- CuGeAsSe in R3m, #160, (11-20) face, t_film = 7.9 Å: HSE computed smallest valence-to-conduction band gap at the same k-point 1.194 eV
- MgVO3 in Cmcm, #63, Na atom occupying a Mg lattice site, site fraction 1/6: HSE net spin magnetic moment per cell 5 Bohr magnetons, max. atomic spin moment ms 0.798 Bohr magnetons
- Ca3Bi2Sb in P63/mcm, #193: GGA-PBEsol min. optical phonon freq. at Γ (imag. as negative) 35.52 cm⁻¹
- SrPd2AsP3 in Imm2: r²SCAN mean atomic volume 20.3 Å3/atom
- Zr2MoB6 in P6/mmm, #191, (10-10) face, t_film = 18.6 Å: r²SCAN computed energy gap 0.00 eV
- Ag2CdSiSSe3 in Cm, #8: DFT-LDA (remark: doubtful: it includes the strain energy of another functional's geometry) enthalpy of formation -0.32 eV/atom
- BeZnSn2As4 in I-4, #82, (100) face, t_film = 8.6 Å: DFT-LDA (remark: doubtful: it includes the strain energy of another functional's geometry) specific surface energy 1.01 J/m²
- VPd6Cu5 in Cmmm, #65: PET-OMat-S (machine-learned potential) shear modulus (VRH average) 54.00 GPa, E_VRH 145.3 GPa, polycrystalline Poisson's ratio ν (Hill average) 0.345, vL (polycrystal) 4.747 km s⁻¹, isotropic aggregate VS 2.307 km s⁻¹, Debye temperature ΘD from the average sound velocity 322.2 K
- Ta4NbMo5 in P4/mmm, #123, (110) face, t_film = 6.8 Å: HSE computed energy gap 0.00 eV
- RbMgIrCl6 in P312, #149, neutral F in an interstitial position, 27-atom supercell: HSE net spin magnetic moment per cell 1 Bohr magnetons
- MnGaGe in P4/nmm, #129, Sb atom occupying a Ge lattice site, site fraction 1/8: r²SCAN density of electronic states g(E) within roughly 0.4 eV on either side of the Fermi level 0.441 states/eV per atom, spin polarization P close to the Fermi level -26.66 %, max. atomic spin moment ms 3.441 Bohr magnetons
- Pd2P2O7 in C2/c, #15, Ga atom occupying a Pd lattice site (site 2 of 2), site fraction 1/8: HSE energy of substitution -2.15 eV
- Ir6Cu6Al11Ga in P1, middle pair: HISS density of electronic states g(E) within roughly 0.4 eV on either side of the Fermi level 0.058 states/eV per atom
- CoAl3 in P42/mnm, #136, (100) face, t_film = 12.4 Å: r²SCAN density of electronic states g(E) within roughly 0.2 eV on either side of the Fermi level 0.460 states/eV per atom
- Ga5Al3P3As5 in P3m1, In substituting for Ga (site 1 of 5), 1 in 15: HSE computed largest energy gap near the Fermi level 1.758 eV, computed electronic gap between occupied and empty levels 1.758 eV
- PtAu3In2 in C2/m, #12, (100) face, t_film = 19.0 Å: HISS (remark: doubtful: it includes the strain energy of another functional's geometry) specific surface energy 0.98 J/m²
- MgLa2Pt3Sn4 in C222, #21: GGA-PBEsol density of electronic states g(E) within roughly 0.4 eV on either side of the Fermi level 0.407 states/eV per atom
- 3R delafossite YCuO2, Hg atom occupying a Cu lattice site, site fraction 1/7: WC net spin magnetic moment per cell 0.926 Bohr magnetons, max. atomic spin moment ms 0.311 Bohr magnetons
- Fe3NiB2 in Fmm2, #42: optB86b-vdW magnetic moment 0.97 μ_B/atom
- In2Ga2Se3Te in Pm, #6, 2D sheet, layer count 2: vdW-DF2 ionisation energy 5.68 eV
- AgNCO in P21/m, #11, Sb atom occupying an Ag lattice site, site fraction 1/8: r2SCAN+D3(BJ) lattice parameter a 3.252 angstrom, b-axis length 6.255 angstrom, length of lattice vector c 5.869 angstrom, avg. dopant–NN distance (2 neighbors) 2.365 angstrom, ΔV/V (per-atom volumes) 4.957 %
- HfNi4Al3 in R-3m, #166, Ge atom occupying an Al lattice site (8-fold site), site fraction 1/12: SOGGA density of electronic states g(E) within roughly 0.4 eV on either side of the Fermi level 0.548 states/eV per atom
- Y4PdCu2Zn, slab model of the (11-20) surface, t_film ≈ 7 Å, surface ∥ parent {110}_cubic, outermost Cu → Au: rev-vdW-DF2 WF 3.65 eV
- HfAgZn in P-62m, #189: HSE density of electronic states g(E) within roughly 0.2 eV on either side of the Fermi level 0.384 states/eV per atom
- Ta7NbC8 in P2/m, #10, neutral Ta vacancy (site 3 of 5), 32-atom supercell: r²SCAN density of electronic states g(E) within roughly 0.4 eV on either side of the Fermi level 0.279 states/eV per atom
- Ca2RuH6 in Fm-3m, #225, (111) face, t_film = 12.3 Å: HSE electron affinity 0.86 eV
- Y6GaAs2Se3 in C2/m, #12, neutral As-on-Se antisite defect (site 1 of 2), 36-atom supercell, referenced to the pure elements: r²SCAN E_f 0.63 eV
- SrMgAgZn in R3m, neutral Ag-on-Mg antisite, 32-atom cell: GGA-PBEsol density of electronic states g(E) within roughly 0.4 eV on either side of the Fermi level 0.540 states/eV per atom
- Hf3AlN in Cmcm, #63, Ca atom occupying a Hf lattice site (14-fold site), 8.33% Ca-doped: LAK density of electronic states g(E) within roughly 0.4 eV on either side of the Fermi level 0.438 states/eV per atom
- Ta5NbRh2 in P-4m2, neutral Ta-on-Rh antisite, 32-atom cell: r²SCAN density of electronic states g(E) within roughly 0.4 eV on either side of the Fermi level 0.639 states/eV per atom
- Ni2AuInSb in P3m1, #156, Sn atom occupying a Sb lattice site, site fraction 1/6: BEEF-vdW energy of substitution -0.13 eV
- GaAlAs2 in P-3m1, #164, (11-20) face, t_film = 7.5 Å: HSE computed energy gap 0.00 eV